Calculated properties

rhombohedral potassium hexafluorophosphate in R3̄ (sheared by +1.8% between the [0001] and [112̄0] axes) was studied in G0W0+BSE, where its binding energy of the lowest direct exciton equals 3.054 eV, its energy of the lowest bright exciton equals 10.76 eV and its refractive index at 589 nm with excitons equals 1.379. kesterite CZGS (under uniaxial strain of -3% in the [110] direction, other dimensions fixed) was studied in r2SCAN meta-GGA, where its median energy of the optical transitions equals 5.252 eV, its energy relative to the unstrained cell equals 8.105 meV/atom and its uniaxial stress, positive in tension equals -4.563 GPa. Within MS-PBEl, tetragonal intermetallic Ta₂VMo₅ in I4/mmm is found to have a density of states within about 0.2 eV of the Fermi level of 0.524 states/eV per atom. Within rev-vdW-DF2, trigonal MoTi₂S₄Se₂ in P3̄m1 (lattice parameters set to MoSn₂S₄Se₂ values) is found to have a theoretical band gap of 0.00 eV. Within HSE06 hybrid DFT, tetragonal intermetallic HfFePd₆ in P4/mmm is found to have a net moment of 0.56 μB per atom. triclinic ordered Mg₀.₂₅Cd₀.₂₅Hg₀.₅Se in P1̄ (biaxially strained by +1.2% in the (010) plane) was studied in r2SCAN meta-GGA, where its mean electron mass equals 0.32 electron masses. Within r2SCAN meta-GGA, rhombohedral intermetallic Ag₇Cu in R3̄m is found to have a lattice constant a of 2.884 Å, a lattice constant c of 55.44 Å, a density of 10.21 g/cm³, a mean distance to the nearest neighbour of 2.809 Å, a shortest distance from Cu to its first shell of neighbours of 2.682 Å and a longest distance from Cu to its first shell of neighbours of 2.884 Å. cubic tantalum molybdenum carbide (Ta₃MoC₄) in Pm3̄m was studied in DFT (PBEsol), where its volume equals 10.7 Å³ per atom. Within DFT-LDA, TiTaGe2Si2 in F222 is found to have a volume of 14.5 Å³ per atom. Within r2SCAN meta-GGA, orthorhombic intermetallic Co₇AgCuSn₃ in Imm2 is found to have a density of 9.405 g/cm³, a mean distance to the nearest neighbour of 2.564 Å, a lattice constant a of 4.238 Å, a lattice constant b of 4.272 Å, a lattice constant c of 18.33 Å and a mean distance from the Co site to its first shell of neighbours of 2.761 Å. SrRuO3 in I4/mcm (+1.2% biaxial strain in the (100) plane) was studied in DFT (PBEsol), where its density of states within about 0.2 eV of the Fermi level equals 0.524 states/eV per atom, its spin polarisation near the Fermi level equals -20.50 %, its largest spin moment on one atom equals 1.153 μB, its energy relative to the unstrained cell equals 2.865 meV/atom and its mean in-plane stress, positive in tension equals 3.396 GPa. Experimentally, unstrained SrRuO3 (perovskite, Pnma) has an ordered moment of 1.4 μB (for Ru, neutron diffraction). Within DFT (PBEsol), a nanosheet of niobium tin selenide (NbSnSe₄) is found to have a work function of 5.35 eV.